Simulation summary

Formula  System  Theory  d(C–H) at the transition state for the bond being cleaved [Å]  Magnitude of the imaginary vibrational wavenumber at the saddle point, slab kept rigid [cm^-1]  Bader charge on the adsorbate in the transition state (net) [e]  E_ZPE(TS) − E_ZPE(IS) [eV]
reaction Ru(EtCp)(dmpd)* → Ru(cyclo[C(CHCH3)CHCHCHCH])(dmpd)* + H* on Ru(0001) precovered with 3.8 NH per nm²  1.59 nm² cell, dmpd: 2,4-dimethylpentadienyl  rev-vdW-DF2  1.42  844  -0.17  -0.16